Computed values

We ran r2SCAN+rVV10 on KSrCaYTe4 [P2/m] and found that its volumetric mass density is 4.58 g/cm³, its energy relative to competing phases is 11 meV per atom and its cohesive energy of the solid is 4.23 eV atom⁻¹.
When N-melilite (Y₂Si₃O₃N₄) is calculated with r2SCAN, the formation energy from the elements is -2.3 eV atom⁻¹.
When HfNbO₃N [P1̄] is calculated with r2SCAN, the net magnetic moment μ is 0.0 μ_B/atom.
When a (111) slab of NbSi [Cmcm] (slab: large) is calculated with r2SCAN, the adsorption energy E_ads of F at the r2SCAN level is -1.17 eV.
We ran r2SCAN+rVV10 on the (10-10) surface of Zn4TeSe3 [P3m1] and found that its E_surf is 0.4 J/m2.
When LiPN2 [I-42d] is calculated with r2SCAN, the formation energy from the elements is -1.0 eV atom⁻¹.
We ran r2SCAN+rVV10 on the (110) surface of K [Im-3m] and found that its electron work function is 2.4 eV. Experiment gives it a work function of 2.39 eV (single crystal, (110) face).
When Na₂Ge₂O₅ [Pbca] is calculated with derived from HSE06, and from the study of self-trapping (r2SCAN, with the carrier's self-interaction removed), with any spin-orbit correction, the calculated Eg (incl. any SOC shift) − STH level depth is 2.20 eV.